First-principles data

Q: What does HSE06 give for the F-In pair (F_O–In_Hf) in monoclinic HfO2 [P21/c] (charge -1, spin 1/2, on the O site with 3 Hf at a mean 2.08 Å, about C1 symmetry, nucleus: O with 3 Hf at 2.11 to 2.20 Å and 1 In at 2.29 Å, 2.29 Å from the atom with the most spin) (remark: this charge is never the stable one)?
A: The ¹⁷O principal hyperfine coupling constant (smallest in magnitude) is -41.0 MHz, the ¹⁷O principal hyperfine coupling constant (middle by magnitude) is -41.3 MHz, the largest-magnitude principal value of the ¹⁷O hyperfine tensor is -50.6 MHz and the core-polarization contribution to the ¹⁷O isotropic hyperfine coupling constant is 1.56 MHz.